Calculated properties

Q: What does transition-state theory on HSE06-D3(BJ)//r²SCAN+rVV10 give for tetrakis(dimethylamido)hafnium adsorbed on a full inhibitor layer of hexafluoroacetylacetone (enol) (bound by Hhfac + NH2* → C5HO2F6* + NH3; 1.7 per nm²), less one molecule per cell, on amorphous Si₃N₄ with 4.3 NH₂ and 4.3 NH per 100 Å² of surface (cell footprint 1.16 nm²) (remark: not checked against measurements; one patch of a glass that a learned potential made; the slab has a lower form; with estimated vibrations)?
A: The Arrhenius desorption activation energy of the intact molecule at 250 °C is 0.94 eV, the log10 of the molecular desorption rate constant in s⁻¹ at 150 °C is 7.8, the log10 of the molecular desorption rate constant in s⁻¹ at 250 °C is 10.0 and the log10 of the molecular desorption rate constant in s⁻¹ at 350 °C is 11.4.

Q: What does r²SCAN give for zinc monoxide (space group P6₃mc) (wurtzite, (112̄2)[112̄3̄] shear, all other stress components relaxed)?
A: The frequency of the softest non-translational phonon mode in a small supercell under 14% shear strain (negative values denote imaginary modes) is 2.23 THz.

Task: estimate the harmonic transition-state theory on r²SCAN+rVV10//rev-vdW-DF2 result for the reaction Ni(Cp)* → Ni* + (Cp)* on Al/Ni-terminated NiAl(110) precovered with 2.4 Ni(Cp) per nm² (1.64 nm² of surface per periodic cell) (remark: the same calculation in rev-vdW-DF2 missed its lab check on clean surfaces' barriers; the barrier may be too high, as the path starts above the reactants' lowest state; the saddle has no imaginary mode on a rigid slab; a lower path may have been missed; DFT didn't follow the whole path).
Answer: log10 of the forward rate coefficient in s⁻¹ at 200 °C -3.5, log10 of the forward rate coefficient in s⁻¹ at 300 °C -0.6, log10 of the forward rate coefficient in s⁻¹ at 400 °C 1.5 and log₁₀(k_−1/s⁻¹), reverse step, per site with θ = 1 for each reacting adsorbate, T = 300 °C 5.8

Task: estimate the transition-state theory on ωB97M-V//r²SCAN+rVV10 result for the reaction Ru(tmm)(CO)3 → Ru(tmm)(CO)2* + CO (Ru(tmm)(CO)3 = tricarbonyl(trimethylenemethane)ruthenium) at a full inhibitor layer of butanoic acid (bound by nPrCOOH + OH* → C4H7O2* + H2O; 3.4 per nm²), less one molecule per cell, on amorphous SiO2 with 4.1 OH per nm² (1.45 nm² cell, gas at 10 Pa) (remark: not checked against measurements; an unconfirmed saddle; one patch of a glass that a learned potential made; the slab has a lower form; with estimated vibrations).
Answer: log10 k_fwd (k_fwd in s⁻¹, adsorbed reactant) at 250 °C -2.3